Computed values

* C vacancy near the interface of SiO2 on 4H-SiC(11-20), 4-fold Si-coordinated site in 4H-SiC, 2.2 Å away from interface 2: HISS (remark: one site in one model; a metastable level in HSE06; the defect moves or rebonds away from this site; a charge may be bound only by the small cell; the same calculation in HSE06 missed its lab check) defect level (-1/-2) above E<sub>V</sub> of 4H-SiC 3.47 eV